Compound  Symmetry  Case  Method  WF [eV]
AlSb  -  slab cut parallel to the (110) plane, around 8 angstroms thick, outermost antimony swapped out for arsenic  DFT-PBEsol  4.89
L11 NiCu  R-3m  (11-20) surface, 7.4 Å film  DFT-PBEsol  4.62
(10-10) V2ZrN3 surface  P-3m1  t_film = 5.2 Å  vdW-DF2  4.41
CdPt3  Pm-3m  (111) surface, 6.9 Å film  DFT-PBEsol  5.18